Q: What does MACE-MPA-0 (machine-learned potential) give for monoclinic As3SnZn2 (Cc)?
A: The volume is 25.5 Å³ per atom.

Q: What does B3PW91 give for Sn2SSeTe2 (C2) (C2 order with 50% unlike pairs) (remark: doubtful: it includes the strain energy of another functional's geometry)?
A: The energy relative to the C2 order with 100% unlike pairs is 8.419 meV/atom.

Task: estimate the r2SCAN+D3(BJ) result for monoclinic Br6C6 (P21/c).
Answer: hole mass (harmonic mean over directions) 1.368 m_e

Task: estimate the PET-OMat-S (machine-learned potential) result for Sc2TaFe (Imm2).
Answer: shear modulus (Hill average) 55.76 GPa, Young's modulus (Hill average) 140.3 GPa, Poisson's ratio (Hill average) 0.258, longitudinal speed of sound in a polycrystal 4.816 km/s, transverse speed of sound in a polycrystal 2.751 km/s and elastic Debye temperature 344.7 K